When a surface O atom (bonded to Si, and to Ge of the adsorbate; 0.1 Å below the adsorbate-free surface's top heavy atom) beside the adsorbed product of the step Ge-O-H* + Hf(NMe2)4 → Ge-O-Hf(NMe2)3* + HNMe2 (earlier: GeCl4 binds at O-H and loses Cl as HCl, then H2O replaces the grafted group's Cl with OH, releasing HCl (three times)) on (101) face of alpha-cristobalite SiO2 carrying 4.9 hydroxyls per square nanometre as single silanols (surface concentration Γ = 0.61 nm⁻²) is calculated with r²SCAN on r²SCAN+rVV10 geometries (remark: the product may have lower forms), the initial-state Bader charge of O (no core hole) is -1.48 e and the atoms-in-molecules (AIM) charge on O with the core vacancy present and its charge counted is -0.83 e.
When an O atom (in C5H7O2; bonded to C, and to 2 Hf of the surface) of reacted acetylacetone (enol) (split into C5H7O2 (on Hf) and H (on N)) on amino-functionalized (001) facet of monoclinic-phase HfO2, carrying 3.8 NH2 bridges and 3.8 OH bridges per nm² (surface concentration Γ = 0.95 nm⁻²) is calculated with r²SCAN on r²SCAN+rVV10 geometries (remark: the surface is metastable, as it has a lower form; other products may be lower), the initial-state Bader charge of O (no core hole) is -1.28 e, the atoms-in-molecules (AIM) charge on O with the core vacancy present and its charge counted is -0.76 e and the extra electrons in the adsorbate's Bader volumes with the core hole relative to the ground state (overestimate of charge transfer) is 0.21.